First-principles data

1. La/Al co-doped SrTiO$_{3}$ perovskite (1 La replacing Sr and 1 Al replacing Ti per 4 f.u.), lowest arrangement found, (110) film at -2% biaxial strain, space group Pm, pseudocubic axes a ≤ b: LDA (remark: not checked against measurements; for one orientation of the dopants; omits the quantum motion that keeps real SrTiO3 non-polar; includes local shifts around the defects) site-averaged Ti polar displacement δ$_{a}$ 0.007 angstrom, mean Ti polar displacement along the b axis 0.007 angstrom, mean polar displacement Δ_Ti along c 0.010 angstrom
2. anatase-phase TiO$_{2}$ in which germanium replaces 3 of the titanium atoms in 8 formula units, one SQS supercell relaxed to zero stress, P2 symmetry, parent anatase axes, a ≤ b: PBEsol (remark: not checked against measurements; includes local shifts around the defects) site-averaged Ti polar displacement δ$_{a}$ 0.003 angstrom, mean Ti polar displacement along the b axis 0.003 angstrom, mean polar displacement Δ_Ti along c 0.000 angstrom, ionic polarization calculated from formal charges 0.1 μC/cm²
3. rutile TiO2 with 4 Al for Ti and 2 O vacancies in 12 formula units, one quasi-random cell, stress-free, space group Pm, the ideal rutile cell's axes a ≤ b: LDA (remark: not checked against measurements; undoped rutile TiO2 comes out much too soft; includes local shifts around the defects) site-averaged Ti polar displacement δ$_{a}$ 0.024 angstrom, mean Ti polar displacement along the b axis 0.024 angstrom, mean polar displacement Δ_Ti along c 0.042 angstrom, ionic polarization calculated from formal charges 4.1 μC/cm²
4. Y-doped rutile TiO$_{2}$ with 2 Y replacing Ti and 1 O vacancy per 16 formula units, most stable ordering identified (P1), optimized at zero stress, undistorted rutile axes labeled so that a ≤ b: LDA (remark: not checked against measurements; the rutile cell is partly reconstructed; the rutile cell can't hold a distortion that may lower it; undoped rutile TiO2 comes out much too soft; includes local shifts around the defects) site-averaged Ti polar displacement δ$_{a}$ 0.044 angstrom, mean Ti polar displacement along the b axis 0.037 angstrom, mean polar displacement Δ_Ti along c 0.021 angstrom
5. (111)-stacked superlattice of perovskite-structured SrTiO$_{3}$ and CaTiO$_{3}$, 1 and 1 cation planes in turn, stress-free, space group Pmn21, pseudocubic axes a ≤ b ≤ c: PBEsol (remark: not checked against measurements; omits the quantum motion that keeps real SrTiO3 non-polar) site-averaged Ti polar displacement δ$_{a}$ 0.000 angstrom, mean Ti polar displacement along the b axis 0.045 angstrom, mean polar displacement Δ_Ti along c 0.045 angstrom
6. rutile TiO$_{2}$ supercell (8 formula units) with 4 Hf substituting for Ti, single stress-free SQS cell, Cm, axes as in undistorted rutile, a ≤ b: PBEsol (remark: not checked against measurements; undoped rutile TiO2 comes out much too soft; includes local shifts around the defects) site-averaged Ti polar displacement δ$_{a}$ 0.071 angstrom, mean Ti polar displacement along the b axis 0.071 angstrom, mean polar displacement Δ_Ti along c 0.015 angstrom
7. perovskite BaTiO$_{3}$ with 1 Ga and 1 Nb both substituting for Ti per 8 formula units, most stable configuration found, fully relaxed, monoclinic Cm, pseudocubic a ≤ b ≤ c: LDA (remark: not checked against measurements; includes local shifts around the defects) site-averaged Ti polar displacement δ$_{a}$ 0.047 angstrom, mean Ti polar displacement along the b axis 0.047 angstrom, mean polar displacement Δ_Ti along c 0.083 angstrom
8. TiO$_{2}$ in the rutile structure with Ti partially replaced by In and Ta (1 and 1, respectively, in 8 formula units), most stable ordering identified (P1), optimized at zero stress, undistorted rutile axes labeled so that a ≤ b: r2SCAN+rVV10 (remark: not checked against measurements; functionals give different space groups; undoped rutile TiO2 comes out much too soft; includes local shifts around the defects) site-averaged Ti polar displacement δ$_{a}$ 0.015 angstrom, mean Ti polar displacement along the b axis 0.030 angstrom, mean polar displacement Δ_Ti along c 0.015 angstrom
9. Sr-site-substituted SrTiO$_{3}$ in the perovskite structure (4 Ba per 8 f.u.), one quasi-random cell, (001) film clamped to the lattice of LaNiO3, space group P42mc, pseudocubic axes a ≤ b: LDA (remark: not checked against measurements; functionals give different forms of the perovskite cell; for one orientation of the dopants; omits the quantum motion that keeps real SrTiO3 non-polar; includes local shifts around the defects) site-averaged Ti polar displacement δ$_{a}$ 0.000 angstrom, mean Ti polar displacement along the b axis 0.000 angstrom, mean polar displacement Δ_Ti along c 0.264 angstrom
10. SrTiO$_{3}$ with the perovskite structure, (110) film clamped to the lattice of LaNiO3, space group Imm2, pseudocubic axes a ≤ b: r2SCAN+rVV10 (remark: not checked against measurements; functionals disagree on whether it's polar; omits the quantum motion that keeps real SrTiO3 non-polar) site-averaged Ti polar displacement δ$_{a}$ 0.015 angstrom, mean Ti polar displacement along the b axis 0.014 angstrom, mean polar displacement Δ_Ti along c 0.000 angstrom
11. rutile polymorph of TiO$_{2}$, (100) film at +2% biaxial strain, space group Pnn2, the ideal rutile cell's axes: LDA (remark: not checked against measurements; functionals disagree on how polar it is; undoped rutile TiO2 comes out much too soft) site-averaged Ti polar displacement δ$_{a}$ 0.000 angstrom, mean Ti polar displacement along the b axis 0.000 angstrom, mean polar displacement Δ_Ti along c 0.043 angstrom
12. rutile TiO2 with 2 La for Ti and 1 O vacancy in 12 formula units, lowest arrangement found, stress-free, space group P1, the ideal rutile cell's axes a ≤ b: LDA (remark: not checked against measurements; the rutile cell is probably only metastable; the rutile cell is partly reconstructed; the rutile cell can't hold a distortion that may lower it; an anion lies between two sites, so this means little; undoped rutile TiO2 comes out much too soft; includes local shifts around the defects) site-averaged Ti polar displacement δ$_{a}$ 0.102 angstrom, mean Ti polar displacement along the b axis 0.144 angstrom, mean polar displacement Δ_Ti along c 0.067 angstrom
13. rutile TiO$_{2}$ supercell (8 formula units) with 1 Al substituting for Ti and 1 F for O, most stable candidate in the search, (101) layer of P1 symmetry locked in plane to the IrO$_{2}$ lattice, rutile prototype axes: PBEsol (remark: not checked against measurements; for one orientation of the dopants; undoped rutile TiO2 comes out much too soft; includes local shifts around the defects) site-averaged Ti polar displacement δ$_{a}$ 0.013 angstrom, mean Ti polar displacement along the b axis 0.014 angstrom, mean polar displacement Δ_Ti along c 0.055 angstrom, ionic polarization calculated from formal charges 9.9 μC/cm²
14. SrTiO$_{3}$ with the perovskite structure, (110) film clamped to the lattice of SrNbO3, space group Cc, pseudocubic axes a ≤ b: LDA (remark: not checked against measurements; its symmetry isn't settled; omits the quantum motion that keeps real SrTiO3 non-polar) site-averaged Ti polar displacement δ$_{a}$ 0.067 angstrom, mean Ti polar displacement along the b axis 0.067 angstrom, mean polar displacement Δ_Ti along c 0.123 angstrom
15. anatase TiO2 with 1 V for Ti and 1 N for O in 8 formula units, lowest arrangement found, stress-free, space group Cm, the ideal anatase cell's axes a ≤ b: LDA (remark: not checked against measurements; includes local shifts around the defects) site-averaged Ti polar displacement δ$_{a}$ 0.000 angstrom, mean Ti polar displacement along the b axis 0.003 angstrom, mean polar displacement Δ_Ti along c 0.002 angstrom, ionic polarization calculated from formal charges 8.7 μC/cm²
16. BaTiO$_{3}$ with the perovskite structure, (001)-oriented film under +3% biaxial strain, Amm2 phase, pseudocubic axes with a ≤ b: r2SCAN+rVV10 (remark: not checked against measurements) site-averaged Ti polar displacement δ$_{a}$ 0.182 angstrom, mean Ti polar displacement along the b axis 0.182 angstrom, mean polar displacement Δ_Ti along c 0.000 angstrom
17. anatase TiO$_{2}$ supercell of 8 formula units with 1 In substituting for Ti and 1 Cl for O, most favorable arrangement found, P1 symmetry, no external stress, a ≤ b in the ideal anatase frame: r2SCAN+rVV10 (remark: not checked against measurements; functionals give different forms of the anatase cell; functionals disagree on how polar it is; includes local shifts around the defects) site-averaged Ti polar displacement δ$_{a}$ 0.013 angstrom, mean Ti polar displacement along the b axis 0.170 angstrom, mean polar displacement Δ_Ti along c 0.035 angstrom, ionic polarization calculated from formal charges 16.6 μC/cm²
18. perovskite CaTiO3, (001) film at +3% biaxial strain, space group Pmn21, pseudocubic axes a ≤ b: r2SCAN+rVV10 (remark: not checked against measurements) site-averaged Ti polar displacement δ$_{a}$ 0.124 angstrom, mean Ti polar displacement along the b axis 0.124 angstrom, mean polar displacement Δ_Ti along c 0.000 angstrom
19. TiO$_{2}$ in the rutile structure with Ti partially replaced by Ba and Ta (1 and 2, respectively, in 8 formula units), stress-free Cm structure, most stable atomic arrangement found, ideal rutile cell setting (a ≤ b): r2SCAN+rVV10 (remark: not checked against measurements; the rutile cell is probably only metastable; the rutile cell is partly reconstructed; undoped rutile TiO2 comes out much too soft; includes local shifts around the defects) site-averaged Ti polar displacement δ$_{a}$ 0.127 angstrom, mean Ti polar displacement along the b axis 0.127 angstrom, mean polar displacement Δ_Ti along c 0.086 angstrom, ionic polarization calculated from formal charges 28.0 μC/cm²
20. a (110) superlattice of perovskite SrTiO3 and BaZrO3, 3 and 1 cation planes in turn, stress-free, space group Pmc21, pseudocubic axes a ≤ b: LDA (remark: not checked against measurements; its symmetry isn't settled; omits the quantum motion that keeps real SrTiO3 non-polar) site-averaged Ti polar displacement δ$_{a}$ 0.000 angstrom, mean Ti polar displacement along the b axis 0.000 angstrom, mean polar displacement Δ_Ti along c 0.135 angstrom
21. PbTiO$_{3}$ with the perovskite structure, fully optimized at 0 GPa, space group P4mm, pseudocubic axes chosen so that a ≤ b ≤ c: LDA (remark: not checked against measurements; functionals give different forms of the perovskite cell) site-averaged Ti polar displacement δ$_{a}$ 0.000 angstrom, mean Ti polar displacement along the b axis 0.000 angstrom, mean polar displacement Δ_Ti along c 0.276 angstrom
22. Ti-site-substituted CaTiO$_{3}$ in the perovskite structure (4 Sn per 8 f.u.), one special quasirandom structure, stress-free, space group P1, pseudo-cubic axes ordered a ≤ b ≤ c: r2SCAN+rVV10 (remark: not checked against measurements; includes local shifts around the defects) site-averaged Ti polar displacement δ$_{a}$ 0.023 angstrom, mean Ti polar displacement along the b axis 0.052 angstrom, mean polar displacement Δ_Ti along c 0.049 angstrom
23. Ti-site-substituted BaTiO$_{3}$ in the perovskite structure (1 Ge per 8 f.u.), fully optimized at 0 GPa, space group R3m, pseudocubic axes chosen so that a ≤ b ≤ c: LDA (remark: not checked against measurements; includes local shifts around the defects) site-averaged Ti polar displacement δ$_{a}$ 0.054 angstrom, mean Ti polar displacement along the b axis 0.054 angstrom, mean polar displacement Δ_Ti along c 0.054 angstrom
24. perovskite SrTiO3 with 1 Zn for Ti and 1 O vacancy in 4 formula units, lowest arrangement found, stress-free, space group Cm, pseudocubic axes a ≤ b ≤ c: LDA (remark: not checked against measurements; omits the quantum motion that keeps real SrTiO3 non-polar; includes local shifts around the defects) site-averaged Ti polar displacement δ$_{a}$ 0.031 angstrom, mean Ti polar displacement along the b axis 0.000 angstrom, mean polar displacement Δ_Ti along c 0.140 angstrom